DFT results

Compound & Space group & System & Method & Remark & Electron effective mass [m_e] \\
\hline
FeOCl-type ZrNBr & - & two-dimensional crystal, 2 layers & PBE+D3(BJ) & - & 0.32 \\
ScGaP2O8 & P-4 & - & DFT-PBE & - & 0.70 \\
ordered Ba$_{0.25}$Sr$_{0.75}$O & Pm-3m, No. 221 & - & DFT-PBE & - & 0.52 \\
AlGaHfMoO$_8$ & Cm, No. 8 & - & DFT-PBEsol & doubtful & 2.17 \\
Y2ScAlN4 & Cm & - & DFT-r2SCAN & - & 0.39 \\
Ba$_2$SnPbZr$_4$O$_{12}$ & Amm2, No. 38 & - & DFT-PBEsol & doubtful & 1.08 \\
MgZn$_4$S$_4$Se & R3m, No. 160 & - & DFT-r2SCAN & - & 0.19 \\
RbYCdN2 & P222 & - & optB88-vdW & - & 0.31 \\
Zn$_3$STe$_2$ & I-4m2, No. 119 & - & DFT (LDA) & - & 0.11 \\
PtS$_2$ & P-3m1, No. 164 & two-dimensional crystal, 2 layers & PBE+D3(BJ) & - & 0.37 \\
Cd$_2$InGa$_3$O$_8$ & R-3m, No. 166 & - & DFT-PBEsol & - & 0.18 \\
CaMgO4 & P21/c & - & DFT-PBEsol & doubtful & 1.94 \\
Zn$_2$CdSn$_3$O$_6$ & Cm, No. 8 & - & DFT (LDA) & - & 0.20 \\
Cd$_4$SeS$_2$Te & Pmm2, No. 25 & - & DFT-PBEsol & - & 0.07 \\
ordered Hf$_{0.8}$Zr$_{0.2}$Se$_2$ & C2/m, No. 12 & two-dimensional crystal, 2 layers & r2SCAN+D3(BJ) & doubtful & 0.40 \\
Al$_6$P$_2$NAs$_3$ & P31m, No. 157 & - & DFT (LDA) & - & 0.18 \\
Li$_4$Sc$_2$BiSbS$_8$ & P-1, No. 2 & - & vdW-DF & doubtful & 1.21 \\
potassium tetrachloroaurate & I4/mcm, #140 & - & PW91 & - & 0.76 \\
SnGeSi$_8$C$_{10}$ & P1, No. 1 & - & DFT-PBE & doubtful & 0.30 \\
hexagonal Mg₄AsBr₃Cl₂ & P6̄2m, no. 189 & - & SCAN & - & 0.29 \\
MoO2Br2 & Cc & sheet, 1 layer & vdW-DF2 & - & 0.66 \\
ordered W$_{0.5}$Mo$_{0.5}$S$_2$ & Cm, No. 8 & two-dimensional crystal, 2 layers & r2SCAN+D3(BJ) & - & 0.39 \\
CdCl$_2$ & R-3m, No. 166 & two-dimensional crystal, 1 layer & PBE+D3(BJ) & - & 0.47 \\
BaSrS$_3$ & I4$_1$md, No. 109 & - & DFT-PBEsol & doubtful & 0.60 \\
HfSnGe$_4$Si$_2$O$_{16}$ & Cm, No. 8 & - & DFT-PBEsol & - & 0.31 \\
ordered InSe$_{0.5}$S$_{0.5}$ & P-3m1, No. 164 & - & optB86b-vdW & - & 0.09 \\
LuAlO3 & R3c & - & DFT-r2SCAN & - & 0.41 \\
Mg2PbO4 & Fd-3m & - & PBEsol+D3(BJ) & - & 0.10 \\
ordered Ge$_{0.5}$Sn$_{2.5}$N$_4$ & Pm, No. 6 & - & DFT-PBEsol & doubtful: the gap is so narrow that the bands may be inverted & 0.11 \\
Mg$_2$CdZnO$_4$ & P3m1, No. 156 & - & DFT-PBE & - & 0.24 \\
CdI2-type MgI2 & P-3m1 & sheet, 4 layers & PW91 & doubtful: the result may have an error that comes from the set-up or the analysis & 0.41 \\
TiSiC$_2$ & P6$_3$mc, No. 186 & - & DFT-PBE & - & 0.36 \\